DFT results

Q: What does r²SCAN give for CaPd₄B [Pnma]?
A: The plasma energy is 3.43 eV, the root-mean-square Fermi velocity is 5.03 ×10⁵ m/s, the product of resistivity and mean free path is 22.5 ×10⁻¹⁶ Ω m², the minimum plasma frequency is 2.91 eV, the maximum Drude plasma frequency is 4.10 eV and the product of resistivity and electron mean free path along the most favourable axis is 16.4 ×10⁻¹⁶ Ω m².